DFT results

(2×2)-O_hcp/Ru(0001) at θ_O = 0.25, surface Ru atom (bonded to 9 Ru, and to F of the adsorbate; 1.2 Å below the adsorbate-free surface's top heavy atom) beside intact adsorbed CH2F2, coverage 0.99 per nm²
functional: r2SCAN ΔSCF on r2SCAN+rVV10 geometries
remark: its lab check passed, but had no case like this
Ru 3d5/2 binding energy (referenced to the Fermi level, calibrated to one measured line): 279.60 eV
Ru 3d5/2 binding energy shift relative to the substrate peak: -0.40 eV
Ru 3d5/2 XPS shift due to initial-state effects, measured from the substrate's own peak: -0.35 eV
final-state component of the Ru 3d5/2 CLS (referenced to the substrate line): -0.05 eV